DFT results

Compound & Space group & System & Theory & Remark & Result \\
\hline
SrRuSi$_3$ & I4mm, tetragonal & neutral Ru vacancy, 25-atom cell, from the pure elements & PBEsol & - & energy of formation 1.97 eV \\
Y2InGaAl3N7 & Cm, #8 & - & mBJ & doubtful & hole effective mass (harmonic mean over directions) 3.089 m₀ \\
Mn2CrCGe & I4/mcm & - & PBEsol & doubtful & lowest optical phonon frequency at Γ (imaginary shown as negative) 143.4 cm-1 \\
YbNiAl & P-62m & (10-10) surface, 5.7 Å film & PBEsol & - & surface formation energy 1.42 J/m^2 \\
VH$_4$O$_2$Cl$_2$ & C2/m, monoclinic & - & PBEsol & not the ground state & unit-cell parameter b 8.595 Å; unit-cell edge length c 3.595 Å; ρ$_{calc}$ 2.391 g cm⁻³; mean nearest-neighbour distance 1.369 Å; ∠(a, c) of the conventional cell 100.9 °; Cl–neighbour distance averaged over the 2 closest atoms 2.147 Å \\
AuAlS$_2$ & Ibam, orthorhombic & - & rev-vdW-DF2 & - & B$_0$ 30 GPa \\
ordered Mg$_{0.2}$Cd$_{0.8}$Te & R3m, rhombohedral & Se replacing Te (site 5 of 5), 1 in 20 & HSE06 & - & computed largest E$_g$ near the Fermi energy 1.643 eV; computed energy of the lowest unoccupied state relative to the highest occupied state 1.643 eV \\
scandium niobate & C2/c, monoclinic & (010)-oriented surface, 15.7 Å film & HISS & doubtful: the cells may differ in a second way, such as a distortion that only some of them made, so their differences needn't come from the stated change & IP 8.43 eV \\
MnCoGe & P6$_3$/mmc, hexagonal & Mo replacing Co, 1 in 12 & PBEsol & - & cell parameter a 4.058 Å; unit-cell edge length c 5.019 Å; average nearest-neighbor distance at the 11-coordinate dopant site 2.603 Å; relative change in mean atomic volume 1.777 % \\
Pb$_7$STe$_6$ & C2/m, monoclinic & neutral Pb vacancy (site 3 of 4), 42-atom cell, from the pure elements & HSE06 & doubtful: it includes the strain energy of another functional's geometry & energy of formation 2.30 eV \\
Ti5Sb & Cmmm & - & TM & - & N(E) within ~0.2 eV of E$_F$ 1.145 states/eV per atom \\
SrLaGa$_2$ & P2$_1$/m, monoclinic & - & PBEsol & - & average volume per atom 28.4 Å^3/atom \\
molybdenum tribromide & Pmmn, orthorhombic & neutral Mo vacancy, 32-atom cell & HSE06 & - & computed energy of the lowest unoccupied state relative to the highest occupied state 0.667 eV; total magnetic moment per cell 0.000 μB; maximum spin magnetic moment on a single atom 2.218 μB \\
FePt3 & P63/mmc & neutral Fe vacancy, 24-atom cell & PBEsol & - & N(E) within ~0.4 eV of E$_F$ 0.999 states/eV per atom; spin polarization ratio near the Fermi energy -14.30 %; total magnetic moment per cell 20.74 μB; maximum spin magnetic moment on a single atom 3.202 μB \\
SrScSn & P4/nmm, tetragonal & - & PBEsol & without LO-TO splitting & highest optical phonon frequency at Γ 210 cm-1 \\
YBiO$_4$ & P2/c, monoclinic & (001)-oriented surface, 5.4 Å film & r2SCAN+D3(BJ) & - & IP 7.54 eV \\